Computed values

Σ37 (610)[001] symmetric tilt grain boundary in rock-salt TiN by GGA-PBEsol (remark: not checked against measurements) → grain boundary energy 2.197 J m-2
Σ11 (441)/(-2-25)[1-10] asymmetric tilt grain boundary in bcc Ta by r²SCAN (remark: this method missed its lab check; may depend on the cell's size) → grain boundary energy 1.458 J m-2, area-normalised excess volume 0.15 Å